Calculated properties

Calculations on Si_S in rhombohedral MoS₂ (on the 3a site with 3 Mo neighbours at a mean 2.40 Å) with hybrid DFT (HSE06) yield a nearest-neighbour distance dNN of Si (neighbour: Mo), charge 0 of 2.40 Å, a displacement of Si from the lattice site in charge state 0 of 0.04 Å, a nearest-neighbour distance dNN of Si (neighbour: Mo), charge -1 of 2.47 Å and a displacement of Si from the lattice site in charge state -1 of 0.07 Å.